{"formula": "Hf–Ta–Sc–O glass (17.8 at.% Hf, 11.5 at.% Ta, 2.5 at.% Sc and 68.2 at.% O)", "xc": "r2SCAN", "remark": "a learned potential made the glass", "static dielectric constant": 19.7}
{"formula": "amorphous Zr70Y21Hf9 oxynitride with 8% N", "xc": "r2SCAN", "remark": "a learned potential made the glass", "static dielectric constant": 23.9}
{"formula": "Nb–Ta–Ti–O glass (11.8 at.% Nb, 10.9 at.% Ta, 6.8 at.% Ti and 70.5 at.% O)", "xc": "r2SCAN with HSE06's shift", "remark": "a learned potential made the glass", "calculated Tauc gap [eV]": 4.21, "refractive index at 633 nm": 2.191}
{"formula": "Si–Al–Y–O–N glass (31.1 at.% Si, 7.9 at.% Al, 2.5 at.% Y, 20.5 at.% O and 38.1 at.% N)", "xc": "r2SCAN+rVV10", "remark": "a learned potential made the glass", "density [g/cm³]": 3.105, "Young's modulus [GPa]": 192, "mean coordination of the cations": 4.18, "mean bond length [Å]": 1.799, "formation energy [eV/atom]": -1.78}